I⁻ formation from gaseous YI2 by electron-induced ion-pair dissociation, leaving YI⁺ / r2SCAN-D4//ωB97X-D3(BJ) (remark: not checked against measurements) / thermodynamic energy threshold E_thr at 0 K: 6.99 eV
gas-phase dissociative electron attachment e⁻ + ZnEt(tBu) → Zn(tBu)⁻ + C2H5 / r2SCAN-D4//ωB97X-D3(BJ) (remark: not checked against measurements) / thermodynamic energy threshold E_thr at 0 K: 1.63 eV
gas-phase DEA pathway of Ru(CO)(PH3) with Ru(CO)⁻ as the ionic fragment and PH3 as the neutral fragment / CCSD(T)//ωB97X-D3(BJ) (remark: not checked against measurements; a ground state's spin is unsure; spin-contaminated) / thermodynamic energy threshold E_thr at 0 K: -0.05 eV
gas-phase dissociative ionization e⁻ + SbEt → Sb + C2H5⁺ + 2 e⁻ / PBE0-D3(BJ)//ωB97X-D3(BJ) (remark: not checked against measurements) / thermodynamic energy threshold E_thr at 0 K: 10.09 eV
gas-phase dissociative electron attachment e⁻ + Ga(vinyl)2 → Ga(vinyl)⁻ + C2H3 / PBE0-D3(BJ)//ωB97X-D3(BJ) (remark: not checked against measurements) / thermodynamic energy threshold E_thr at 0 K: 1.62 eV
gas-phase dissociative ionization e⁻ + c-C4H8 → C4H7⁺ (SMILES [CH]1CCC1) + H + 2 e⁻, parent molecule: cyclobutane / ωB97M-V//ωB97X-D3(BJ) / thermodynamic energy threshold E_thr at 0 K: 11.05 eV
the gas-phase dissociative ionization e⁻ + SnF → Sn⁺ + F + 2 e⁻ / r2SCAN-D4//ωB97X-D3(BJ) (remark: not checked against measurements) / thermodynamic energy threshold E_thr at 0 K: 12.23 eV
gas-phase dissociative ionization e⁻ + SiMe(NH2) → SiMe + NH2⁺ + 2 e⁻ / CCSD(T)//ωB97X-D3(BJ) (remark: not checked against measurements) / thermodynamic energy threshold E_thr at 0 K: 15.63 eV
CH2F⁻ + F dissociation channel of electron attachment to an isolated CH2F2 molecule / ωB97M-V//ωB97X-D3(BJ) (remark: not checked against measurements) / thermodynamic energy threshold E_thr at 0 K: 4.88 eV
gas-phase negative ion formation via e⁻ + FeS2 → FeS + S⁻ / B2GP-PLYP-D3(BJ)//ωB97X-D3(BJ) (remark: not checked against measurements; a ground state's spin is unsure) / thermodynamic energy threshold E_thr at 0 K: 0.81 eV
gas-phase dissociative ionization e⁻ + Zr(MeCp)Me(OMe) → Zr(MeCp)Me + OCH3⁺ (rearranged) + 2 e⁻ / B2GP-PLYP-D3(BJ)//ωB97X-D3(BJ) (remark: not checked against measurements) / thermodynamic energy threshold E_thr at 0 K: 12.38 eV
N2⁺ + W(CO)5 + 2e⁻ fragmentation channel of gas-phase W(CO)5(N2) under electron impact / PBE0-D3(BJ)//ωB97X-D3(BJ) (remark: not checked against measurements) / thermodynamic energy threshold E_thr at 0 K: 16.81 eV
gas-phase EI fragmentation pathway SeCl4 + e⁻ → SeCl3 + Cl⁺ + 2e⁻ / ωB97M-V//ωB97X-D3(BJ) (remark: not checked against measurements) / thermodynamic energy threshold E_thr at 0 K: 14.83 eV
gas-phase EI fragmentation pathway BrF5 + e⁻ → BrF4 + F⁺ + 2e⁻ / B2GP-PLYP-D3(BJ)//ωB97X-D3(BJ) (remark: not checked against measurements) / thermodynamic energy threshold E_thr at 0 K: 19.67 eV
gas-phase dissociative electron attachment e⁻ + acac → CH3C(O)CHCO⁻ + CH3, parent molecule: the neutral radical of the acetylacetonato ligand / PBE0-D3(BJ)//ωB97X-D3(BJ) (remark: not checked against measurements) / thermodynamic energy threshold E_thr at 0 K: 0.46 eV
gas-phase dissociative electron attachment e⁻ + SiEtCl3 → SiCl3 + C2H5⁻ / r2SCAN-D4//ωB97X-D3(BJ) (remark: not checked against measurements) / thermodynamic energy threshold E_thr at 0 K: 3.94 eV
gas-phase dissociative ionization e⁻ + TiCpH → TiH + Cp⁺ + 2 e⁻ / CCSD(T)//ωB97X-D3(BJ) (remark: not checked against measurements) / thermodynamic energy threshold E_thr at 0 K: 13.09 eV
gas-phase ion-pair formation e⁻ + C5F12 → n-C3F7⁻ + C2F5⁺ + e⁻, parent molecule: perfluoropentane / PBE0-D3(BJ)//ωB97X-D3(BJ) (remark: not checked against measurements) / thermodynamic energy threshold E_thr at 0 K: 10.92 eV
gas-phase dissociative ionization e⁻ + InHMeCl → InHMe + Cl⁺ + 2 e⁻ / CCSD(T)//ωB97X-D3(BJ) (remark: not checked against measurements) / thermodynamic energy threshold E_thr at 0 K: 17.17 eV
gas-phase dissociative electron attachment e⁻ + Hnacnac → CH3NHCCHC(CH3)NCH3 + CH3⁻, parent molecule: N,N'-dimethyl-2,4-pentanediimine (enamine) / ωB97M-V//ωB97X-D3(BJ) (remark: not checked against measurements) / thermodynamic energy threshold E_thr at 0 K: 4.25 eV
gas-phase dissociative electron attachment e⁻ + SiCpMe → SiCp⁻ (rearranged) + CH3 / PBE0-D3(BJ)//ωB97X-D3(BJ) (remark: not checked against measurements; a ground state's spin is unsure) / thermodynamic energy threshold E_thr at 0 K: 2.24 eV
O⁻ formation from gaseous MoO2FCl by electron-induced ion-pair dissociation, leaving MoOFCl⁺ / ωB97M-V//ωB97X-D3(BJ) (remark: not checked against measurements; unsure, as CCSD(T) disagrees) / thermodynamic energy threshold E_thr at 0 K: 13.90 eV
I⁻ formation from gaseous GeClI2 by electron-induced ion-pair dissociation, leaving GeClI⁺ / B2GP-PLYP-D3(BJ)//ωB97X-D3(BJ) (remark: not checked against measurements) / thermodynamic energy threshold E_thr at 0 K: 7.45 eV
F⁻ formation from gaseous PF2Cl by electron-induced ion-pair dissociation, leaving PFCl⁺ / PBE0-D3(BJ)//ωB97X-D3(BJ) (remark: not checked against measurements) / thermodynamic energy threshold E_thr at 0 K: 10.73 eV